Computed values

r²SCAN run on Au₂YbLiP₂ in P3̄m1 finished: density = 9.498 g/cm³, mean nearest-neighbour distance = 2.595 angstrom, lattice parameter a = 4.155 angstrom, cell length c = 7.435 angstrom, average distance from the Au site to its 7 nearest neighbors = 2.734 angstrom
PBEsol run on LaGe3 in P63/mmc finished: density = 7.027 g/cm³, mean nearest-neighbour distance = 2.821 angstrom, lattice parameter a = 6.345 angstrom, cell length c = 4.837 angstrom, average distance from the La site to its 12 nearest neighbors = 3.195 angstrom
r²SCAN run on Au₂RuMg₃ in P4/mmm finished: density = 9.549 g/cm³, mean nearest-neighbour distance = 2.761 angstrom, lattice parameter a = 3.308 angstrom, cell length c = 9.024 angstrom, average distance from the Ru site to its 8 nearest neighbors = 2.718 angstrom
PBEsol run on TiIr4Cu in F-43m finished: density = 15.88 g/cm³, mean nearest-neighbour distance = 2.677 angstrom, lattice parameter a = 7.167 angstrom, average distance from the Ir site to its 6 nearest neighbors = 2.534 angstrom
r²SCAN run on Pb4BiSbBr2 in Imma finished: density = 8.010 g/cm³, mean nearest-neighbour distance = 3.195 angstrom, lattice parameter a = 9.194 angstrom, unit-cell edge length b = 13.05 angstrom, cell length c = 9.117 angstrom
HSE06 run on YBaBS₄ in C2/m finished: density = 3.754 g/cm³, mean nearest-neighbour distance = 2.246 angstrom, lattice parameter a = 14.38 angstrom, unit-cell edge length b = 6.112 angstrom, cell length c = 7.476 angstrom, cell angle beta (conventional cell) = 100.4 deg
r²SCAN run on Sc2ZrAs3 in I4/mmm finished: density = 5.498 g/cm³, mean nearest-neighbour distance = 2.727 angstrom, lattice parameter a = 3.868 angstrom, cell length c = 16.39 angstrom, average distance from the Zr site to its 6 nearest neighbors = 2.733 angstrom
r²SCAN run on cobalt disilicide in P6/mmm finished: density = 5.266 g/cm³, mean nearest-neighbour distance = 2.409 angstrom, lattice parameter a = 4.109 angstrom, cell length c = 2.482 angstrom, minimum Co–neighbor distance d_min = 2.482 angstrom; vs measured: CoSi2 (cubic, Fm-3m): density = 4.94 g/cm³ (theoretical density)
HSE06 run on Li6PO5I in F-43m, +1% biaxial strain in the (001) plane finished: density = 3.091 g/cm³, mean nearest-neighbour distance = 1.874 angstrom, d_min(I–first shell) = 2.980 angstrom, maximum first-shell bond length around iodine = 3.003 angstrom, εzz (z normal to the (001) plane) = -0.614 %
rVV10 run on mercuric iodide in R3̄m finished: density = 6.800 g/cm³, mean nearest-neighbour distance = 3.086 angstrom, lattice parameter a = 4.362 angstrom, cell length c = 40.40 angstrom, average distance from the Hg site to its 6 nearest neighbors = 3.086 angstrom; vs measured: HgI2 (α, tetragonal, red, P42/nmc): density = 6.36 g/cm³ (293 K)
r²SCAN run on Cd5Cu3 in I4mm finished: density = 9.134 g/cm³, mean nearest-neighbour distance = 2.700 angstrom, lattice parameter a = 4.463 angstrom, cell length c = 13.74 angstrom, average distance from the Cd site to its 12 nearest neighbors = 2.977 angstrom
r²SCAN run on Fe2PtAl3 in P4/mmm finished: density = 8.707 g/cm³, mean nearest-neighbour distance = 2.475 angstrom, lattice parameter a = 2.911 angstrom, cell length c = 8.727 angstrom, average distance from the Pt site to its 14 nearest neighbors = 2.769 angstrom
PBEsol run on CdNaCl₃ in R3̄ finished: density = 3.287 g/cm³, mean nearest-neighbour distance = 2.622 angstrom, lattice parameter a = 6.750 angstrom, cell length c = 18.57 angstrom, average distance from the Cl site to its 4 nearest neighbors = 2.718 angstrom
r²SCAN+rVV10 run on CTe2 in P42/mnm finished: density = 4.144 g/cm³, mean nearest-neighbour distance = 1.905 angstrom, lattice parameter a = 6.839 angstrom, cell length c = 4.578 angstrom, mean distance between the Te site and its first-shell neighbors = 1.905 angstrom
r²SCAN run on Al₄PtCo₂ in R3m, R3m atomic arrangement with 50% mixed pairs finished: density = 7.338 g/cm³, mean nearest-neighbour distance = 2.417 angstrom
r²SCAN run on AlLa₂O₂ in I4/mmm finished: density = 4.761 g/cm³, mean nearest-neighbour distance = 2.636 angstrom, lattice parameter a = 4.061 angstrom, cell length c = 14.24 angstrom, average distance from the Al site to its 20 nearest neighbors = 3.934 angstrom
r²SCAN run on Hg₃Pb₂SSe₄ in R3m finished: density = 7.681 g/cm³, mean nearest-neighbour distance = 2.685 angstrom, lattice parameter a = 4.335 angstrom, cell length c = 54.37 angstrom, average distance from the Pb site to its 4 nearest neighbors = 2.981 angstrom
r²SCAN run on Ag₃NO₄ in P4̄3m finished: density = 6.413 g/cm³, mean nearest-neighbour distance = 1.742 angstrom, lattice parameter a = 4.703 angstrom, average distance from the N site to its 4 nearest neighbors = 1.386 angstrom
r²SCAN run on AgPt₄Sr₂P₃ in P4̄m2 finished: density = 10.23 g/cm³, mean nearest-neighbour distance = 2.585 angstrom, lattice parameter a = 4.366 angstrom, cell length c = 9.841 angstrom, mean distance between the P site and its first-shell neighbors = 2.494 angstrom
r²SCAN run on GaYbLi in P6̄m2 finished: density = 6.547 g/cm³, mean nearest-neighbour distance = 2.888 angstrom, lattice parameter a = 4.774 angstrom, cell length c = 9.628 angstrom, average distance from the Ga site to its 3 nearest neighbors = 2.762 angstrom
PBEsol run on Ti4CoCu in P4/mmm finished: density = 6.071 g/cm³, mean nearest-neighbour distance = 2.610 angstrom, lattice parameter a = 2.927 angstrom, cell length c = 10.02 angstrom, average distance from the Cu site to its 12 nearest neighbors = 2.758 angstrom
r²SCAN run on NiPt3Si8 in Pm-3m, +2.4% biaxial strain in the (110) plane finished: density = 7.728 g/cm³, mean nearest-neighbour distance = 2.416 angstrom, d_min(Ni–first shell) = 2.387 angstrom, maximum first-shell bond length around nickel = 2.397 angstrom, εzz (z normal to the (110) plane) = -2.813 %
r²SCAN run on CuTa in P2₁/m finished: density = 13.72 g/cm³, mean nearest-neighbour distance = 2.577 angstrom, lattice parameter a = 2.671 angstrom, unit-cell edge length b = 4.206 angstrom, cell length c = 5.435 angstrom, cell angle beta (conventional cell) = 104.2 deg
r²SCAN run on MgFr₄P₂ in R3̄m finished: density = 4.786 g/cm³, mean nearest-neighbour distance = 3.140 angstrom, lattice parameter a = 6.400 angstrom, cell length c = 28.71 angstrom, average distance from the Mg site to its 2 nearest neighbors = 2.381 angstrom